According to LDA, HfMoV2S8 (P2/m) has a mean atomic volume of 17 Å³ per atom. At the PBEsol level, W3MoO12 (P4mm) shows a lattice parameter a of 5.321 Å, a cell length c of 7.877 Å, a density ρ of 6.252 g/cm³, a ⟨dNN⟩ of 1.826 Å, a shortest Mo–neighbor distance in the first coordination shell of 1.734 Å and a distance from Mo to its farthest first-shell neighbor of 1.893 Å. At the PET-MAD-S 1.6 (machine-learned potential) level, Mg5Cd3S8 (P-42m) shows a bulk modulus B0 of 59 GPa. At the PBE level, Si2CGe (Pmm2) (strained +4.5% in shear between [100] and [001]) shows a ⟨dNN⟩ of 2.087 Å, a shortest C–neighbor distance in the first coordination shell of 1.973 Å and a distance from C to its farthest first-shell neighbor of 2.107 Å. At the LDA level, Mg3GeO4 (Cm) ((010) in-plane biaxial strain of -3%) shows a calculated energy gap of 2.1 eV. According to PBE, Al2SbP (R-3m) has a D(E) averaged from about 0.2 eV below to about 0.2 eV above EF of 0.384 states/eV per atom, a mean Fermi speed of 8.594 10⁵ m/s, a ħω_p (directional average) of 6.540 eV, an unscreened plasma energy in the basal plane of 6.830 eV, a c-axis Drude plasma frequency of 5.915 eV and a bulk resistivity × MFP, directional mean of 11.21 10⁻¹⁶ Ω m². At the r²SCAN+rVV10 level, Sn4SSe3 (Cm) (remark: doubtful: the k-mesh, or the interpolation on it, may be too coarse) shows an E_f of -0.5 eV atom⁻¹. According to PBE, In2GaSc2Sb5 (Imm2) has a calculated energy gap of 0.5 eV.